r2SCAN gives monoclinic SrNF (C2/m, No. 12) a V/N of 15.7 Å³ per atom.
r2SCAN gives hexagonal ZnTlAs (P63/mmc, No. 194) a ρ_calc of 7.51 g cm⁻³ and an electronic density of states at the Fermi level N(E_F) of 0.077 per eV per atom.
r²SCAN+rVV10 gives orthorhombic PdGeS (Pmn21, No. 31) a ρ_calc of 6.67 g cm⁻³, an energy above the convex hull of competing phases of 33 meV per atom, a cohesion energy of 4.34 eV atom⁻¹ and an electronic density of states at the Fermi level N(E_F) of 0.08 per eV per atom.
LDA gives Cs2SeBr6 (Fm-3m) a TD-DFT optical penetration depth δ_p at λ = 30.4 nm of 112.4 nm, a TD-DFT optical penetration depth δ_p at λ = 58.4 nm of 14.2 nm, a TDDFT reflectance at 30.4 nm of 0.41 %, a TDDFT reflectance at 58.4 nm of 10.2 % and an optical penetration depth at 30.4 nm divided by that at 58.4 nm of 7.9.
r2SCAN predicts that tetragonal BaInSn3 (I4mm, No. 107) has a V/N of 32.0 Å³ per atom.
r2SCAN predicts that rhombohedral Sr3PbO4 (R3m, No. 160) has an electron DOS mass of 2.215 m_0, a lightest principal electron mass of 0.816 m_0, a maximum directional electron effective mass of 1.251 m_0, a splitting between the lowest and next conduction bands at the conduction band minimum of 0.04 eV, a hole DOS mass of 0.358 m_0 and a lowest hole effective mass in any crystal direction of 0.342 m_0.
r²SCAN+rVV10, at 0 K, by one route gives orthorhombic CrO(OH) (Pmn21, No. 31) a P_sp of 16.4 μC cm⁻².
HSE06 predicts that LiCuO (I4/mmm) has a calculated bandgap of 2.29 eV.
RPBE against the same mixture predicts that trigonal PbSnTe4 (P3m1, No. 156) (compare: mixture) has a ΔE_RPBE vs. competing-phase mixture of 133 meV per atom.
PBE, averaged at 300 K gives trigonal ZnGeTeO6 (P312, No. 149) an average effective mass of holes of 3.96 m_0.
r2SCAN predicts that cubic Ti3PdO (Pm-3m, No. 221) has a V/N of 13.6 Å³ per atom.
r2SCAN gives orthorhombic CaIn7Sn (Fmm2, No. 42) a ρ_calc of 6.68 g cm⁻³, a cohesion energy of 2.62 eV atom⁻¹ and an electronic density of states at the Fermi level N(E_F) of 0.47 per eV per atom.